Bi$_2$O$_9$Se$_2$ (P$\bar{1}$) / DFT-r2SCAN / number of electrons in occupied 6s states per Bi atom: 1.8 / Bi 6s-band center vs. VBM (occupied states): -7.65 eV / number of electrons in occupied 6p states per Bi atom: 1.2 / Bi 6p-band center vs. VBM (occupied states): -3.57 eV / number of electrons in occupied 4p states per Se atom: 1.4 / Se 4p-band center vs. VBM (occupied states): -5.55 eV
InPd$_{12}$Pt$_3$ (P4/mmm) / DFT-r2SCAN / number of electrons in occupied 4d states per Pd atom: 9.3 / band center ε_4d − E$_F$ of occupied Pd states: -2.62 eV / number of electrons in occupied 5d states per Pt atom: 9.0 / band center ε_5d − E$_F$ of occupied Pt states: -2.92 eV / number of electrons in occupied 5s states per In atom: 1.1 / band center ε_5s − E$_F$ of occupied In states: -6.34 eV
BaCuIn2 (Cmcm) / DFT-r2SCAN / number of electrons in occupied 5p states per Ba atom: 6.0 / band center ε_5p − E$_F$ of occupied Ba states: -14.05 eV / number of electrons in occupied 3d states per Cu atom: 9.8 / band center ε_3d − E$_F$ of occupied Cu states: -3.05 eV / number of electrons in occupied 5s states per In atom: 1.3 / band center ε_5s − E$_F$ of occupied In states: -5.33 eV
CuO$_6$ScTe (P4$_2$nm) / DFT-r2SCAN / number of electrons in occupied 5p states per Te atom: 1.2 / Te 5p-band center vs. VBM (occupied states): -5.72 eV / number of electrons in occupied 2p states per O atom: 5.0 / O 2p-band center vs. VBM (occupied states): -2.74 eV